crystal & symmetry & system & functional & remark & result \\
\hline
β-Ga2O3 & C2/m & N on O's site next to a vacancy of O, on the O site with 4 Ga neighbours at a mean 2.01 Å and the O site with 4 Ga neighbours at a mean 2.01 Å, net spin 1 μB at charge +2 and 0 μB at charge +1, in a metastable form at charge +2 & r2SCAN + one-dimensional multiphonon theory with HSE06 coupling & other routes probably dominate; depends on where the coupling is taken; such values missed their lab check badly, and real capture can be far faster & direct multiphonon capture cross-section at 300 K (electron capture at charge +2) 1.4e-17 cm² \\
single Mg_Si defect in the first atomic layer of Ni/Si-terminated NiSi(010) & - & axes b < a < c & rev-vdW-DF2 & - & height of Mg above the clean surface's top atoms 0.42 Å; displacement of Mg from the lattice site 0.57 Å; distance from Mg to the nearest Ni 2.58 Å; distance from Mg to the nearest Si 2.90 Å; Bader charge of Mg 1.35 e; largest displacement of a host atom 0.14 Å \\
tetragonal GeO2 & - & Ir at the Ge position, in its lowest form at each charge & HSE06 hybrid DFT & the supercell may bias an open shell's anisotropy; not checked against measurements & lowest principal value of the elastic dipole (positive if it expands the crystal) (charge +1, Fermi level at the valence band top) 4.8 eV; middle principal value of the elastic dipole (positive if it expands the crystal) (charge +1, Fermi level at the valence band top) 6.0 eV; highest principal value of the elastic dipole (positive if it expands the crystal) (charge +1, Fermi level at the valence band top) 12.6 eV \\
reaction Ru(EtCp)* → Ru(cyclo[C(CH2CH2)CHCHCHCH])* + H* on Al/Ru-terminated RuAl(110) & - & - & rev-vdW-DF2 & this method missed its lab check & activation barrier from the adsorbed reactant 0.64 eV \\
alpha-Al2O3 & R-3c, no. 167 & O vacancy neighboring C at the O position, net spin 0 μB at charge 0 and 1 μB at charge -1 & HISS & a lower electronic state was found; such barriers missed their lab check, and real ones can be far lower & classical capture barrier from the configuration-coordinate curves (electron capture at charge 0) 0.85 eV; Marcus capture barrier (electron capture at charge 0) 0.84 eV \\
wz-ZnO with Y and compensating vacancies on 4.17% and 2.08% of the cation lattice sites, respectively & - & stress-free, one quasi-random Zn45Y2O48 cell, uniform polarization reversal through the layered hexagonal structure & HSE06 on r2SCAN+rVV10 geometries & includes an atom's hop to another site & theoretical band gap (at the transition state) 2.74 eV \\
cubic Y2O3 & Ia-3 & N on O's site next to N on O's site, charge +1, spin 1/2, about C2 symmetry, nucleus: Y with 5 O at 2.23 to 2.30 Å and 1 N at 2.46 Å, 2.46 Å from the atom with the most spin, mean of 4 alike & HSE06 hybrid DFT & the isotropic part lacks core polarization & principal ⁸⁹Y hyperfine value (smallest in size) -20.1 MHz; principal ⁸⁹Y hyperfine value (middle in size) -20.2 MHz; principal ⁸⁹Y hyperfine value (largest in size) -27.9 MHz \\
reaction AlH3(N(CH3)3)* → AlH2(N(CH3)3)* + H* on Al-terminated Al3Ti(110) precovered with 17.1 Al per nm² & - & 1.4 nm² cell & harmonic transition-state theory on r2SCAN+rVV10//rev-vdW-DF2 & the same calculation in rev-vdW-DF2 missed its lab check on clean surfaces' barriers; the saddle has no imaginary mode on a rigid slab; may be too fast, as any rise to the separated fragments isn't counted & log10 of the forward rate constant in s⁻¹ (200 °C) 10.0; log10 of the forward rate constant in s⁻¹ (300 °C) 10.6; log10 of the forward rate constant in s⁻¹ (400 °C) 11.0; log10 of the reaction probability per collision from the gas (300 °C) 0.0 \\
a-InGaZnO (In:Ga:Zn = 2:3:1) & - & In atom (bonded to 6 O; 3.05 Å from the defect) at interstitial H (charge -1; as H on metal; nearest metals Ga at 1.6 Å, Ga at 2.3 Å, Ga at 2.5 Å, Ga at 2.7 Å and Ga at 3.0 Å) & HSE06 on r2SCAN geometries & such values missed their lab check, which had only other elements; a learned potential made the glass; usually not the lowest form at this charge; the sign means little, as η is near 1 & quadrupole coupling C_Q of ¹¹⁵In 252 MHz \\
a-InGaZnO (In:Ga:Zn = 5:1:3) & - & O atom (bonded to 3 In and 1 Zn; 3.52 Å from the defect) at interstitial H (charge -1; as a hydroxyl; nearest metals In at 2.3 Å, Zn at 2.5 Å, In at 2.5 Å, In at 2.7 Å and Zn at 3.0 Å) & r2SCAN meta-GGA & such values missed their lab check; a learned potential made the glass; metals trap two of the electrons, and in HSE06 such forms are almost never as stable as charge +1; includes a lasting rearrangement of the glass & quadrupole coupling C_Q of ¹⁷O -2.49 MHz; field-gradient asymmetry η 0.14 \\
m-HfO2 & - & O vacancy neighboring Ba at the Hf position, on the O site with 3 Hf neighbours at a mean 2.08 Å, net spin 0 μB at charge 0 and 1 μB at charge -1 & DD-r2SCAN & such values missed their lab check & relaxation energy (charge 0, from the geometry of charge -1) 1.36 eV; Huang Rhys factor (charge 0, from the geometry of charge -1) 52; effective phonon energy (charge 0, along the 0/-1 configuration coordinate) 22 meV; relaxation energy (charge -1, from the geometry of charge 0) 1.41 eV; Huang Rhys factor (charge -1, from the geometry of charge 0) 48; effective phonon energy (charge -1, along the 0/-1 configuration coordinate) 25 meV \\
sinoite (N2OSi2) & - & F at the O position neighboring Al at the Si position, in its lowest form at each charge & r2SCAN meta-GGA & the pair may not be bound; not checked against measurements & transition level above valence band (0/-2) 4.17 eV; pressure coefficient of the transition level's height above the valence band (0/-2) 8 meV/GPa; pressure coefficient of the transition level's depth below the conduction band (0/-2) 58 meV/GPa \\
the gas-phase abstraction SiH(CH3)3 + Cl → Si(CH3)3 + HCl & - & - & ωB97X-D3(BJ) & - & reaction entropy at 298 K and 1 bar 27.5 J/(mol K); zero-point contribution to the reaction enthalpy -6.4 kJ/mol \\
a Si dangling bond (backed by two Si and one O) near the interface of Al2O3 on Si(001) & - & 0.6 Å into the Si from interface 1, the upper (001) face of Si against Al2O3, total charge 0, reaction: Si-H + HCl → Si-Cl + H2 & r2SCAN+rVV10 & one path at one site in one model; not checked against measurements & reaction energy from separated reactants to separated products -0.45 eV \\
interstitial carbon near the 4H-SiC(0001)/Al2O3 interface & - & 0.7 Å into the amorphous Al2O3 from interface 1, the Si face, (0001), of 4H-SiC against Al2O3, bonded to 1 C + 3 Si at charge +2, bonded to 4 Si at charge -2 & HSE06 hybrid DFT & one site in one model; the defect moves or rebonds away from this site & net spin moment (charge state 0) 0.00 μB; length of the C atom's shortest bond, to Si (charge state 0) 1.852 Å; intrinsic atomic orbital (IAO) charge of the C atom (charge state 0) -1.09 e \\
the aqueous cleavage of the Ge-O bond of Ge(OH)3-OGe(OH)3 (a cluster model of GeO2) by HF2⁻ & - & 4 further explicit waters, etchant at 1 mol/L, associative path & r2SCAN-D4/SMD//B3LYP-D4 & this method missed its lab check; the change with temperature is unreliable & log10 of the Eyring rate per bond in s⁻¹ (80 °C, 1 mol/L of etchant) 9.9 \\
indium zinc oxide (amorphous, 2 In per 1 Zn) & - & O atom (neighbours Zn at 1.97 Å (which has 4 O), Zn at 1.97 Å (4 O), In at 2.17 Å (6 O), In at 2.30 Å (6 O)), defect-free, quenched sample 2, 1 eV broadening, energy scale calibrated to ZnO's measured peak & LAK with a full core hole on r2SCAN geometries & such values missed their lab check; a learned potential made the glass & onset of the O K-edge absorption (where the cross-section reaches 0.25 Mb) 531.90 eV; centroid of the O K-edge absorption (over 528 to 548 eV) 538.40 eV; peak energy of the O K-edge absorption (1st of 3 peaks) 533.9 eV; peak energy of the O K-edge absorption (2nd of 3 peaks) 537.6 eV; peak energy of the O K-edge absorption (3rd of 3 peaks) 545.1 eV \\
beta-N4Si3 & - & Ti at the Si position neighboring P at the Si position, charge 0, spin 1/2, about C1 symmetry, nucleus: Si with 4 N at 1.67 to 1.74 Å, 2.98 Å from the atom with the most spin & r2SCAN on HSE06 geometries & - & net spin on the atom (in its Voronoi cell) 0.007 electrons \\
trigonal CW2 & P-31m, no. 162 & Mn diffusing by the vacancy mechanism, on W's site, paired with a vacancy of W, rich limits set by the pure elements or spontaneous vacancies, ignoring other compounds & PBEsol on r2SCAN geometries & the same calculation in r2SCAN missed its lab check; a lower path may be missing; diffusion in real samples may be far faster & activation energy of diffusion with equilibrium vacancies (W-rich) 4.34 eV; activation energy of diffusion with equilibrium vacancies (C-rich) 4.23 eV \\
amorphous Ga-Zn oxide (Ga:Zn = 1:1) & - & H atom (neighbours Ga at 1.55 Å (which has 4 O), Zn at 2.11 Å (4 O); nearest O at 2.31 and 2.49 Å) at interstitial H (charge -1; as H on metal; nearest metals Ga at 1.5 Å, Zn at 2.1 Å, Ga at 2.7 Å, Zn at 2.9 Å and Ga at 3.1 Å) & HSE06 on r2SCAN geometries & such values missed their lab check, which had only other elements; a learned potential made the glass; usually not the lowest form at this charge & quadrupole coupling C_Q of ²H 0.086 MHz; field-gradient asymmetry η 0.05 \\
N2 adsorbate on Ir(111) with a preadsorbed Me-amd density of 2.5 nm⁻² & - & 1.61 nm² cell, Me-amd: N,N'-dimethylacetamidinate & optB88-vdW//rev-vdW-DF2 & the same calculation in rev-vdW-DF2 missed its lab check on clean surfaces; the clean surface's cell may differ in width & change in adsorption energy from the clean surface (positive if weaker) -0.02 eV \\
indium gallium oxide (amorphous, 1 In per 5 Ga) & - & O atom (bonded to 3 Ga at 1.85 to 1.90 Å), defect-free, quenched sample 8 & r2SCAN meta-GGA & such values missed their lab check; a learned potential made the glass & quadrupole coupling C_Q of ¹⁷O 5.33 MHz; field-gradient asymmetry η 0.55 \\
amorphous WO3 & - & reaction W-O + H2 → W-H + H-O of one molecule with one W-O bond, at one 2.02 Å bond picked as typical, with the attacked W bonded to 5 O, and the leaving O to 2 W at an angle of 170° to the bond & r2SCAN+rVV10 & barely checked against measurements; a learned potential made the glass; its cells are open ones, with large voids; probably about 0.2 eV too low, to judge by coupled cluster on molecules; the search is unsure in glasses with a metal; reducing the cations instead may be far more favourable; the attacked bond doesn't fully break & transition-state energy (relative to the free gas and the empty glass) 1.79 eV; activation barrier (from the molecule's lowest state beside the bond) 1.91 eV \\
indium zinc oxide (amorphous, 1 In per 5 Zn) & - & O atom (of a hydroxyl; neighbours Zn at 1.94 Å (which has 4 O), In at 2.02 Å (4 O); H at 1.025 Å; 1.02 Å from the defect) at an O vacancy holding two H (charge +2; as one H on metal and a hydroxyl; the missing O was bonded to 2 In and 2 Zn; nearest metals Zn at 1.9 Å, Zn at 1.9 Å, In at 2.6 Å, In at 2.9 Å and Zn at 3.3 Å) & r2SCAN meta-GGA & not checked against measurements; a learned potential made the glass; without the cell's charged background, about 0.2 eV higher per unit of positive charge; with the core hole its sign may differ & initial-state O 1s binding-energy shift (relative to its element's mean in the defect-free film) 0.21 eV; initial-state O 1s binding-energy shift (relative to the same atom without the defect) 0.19 eV \\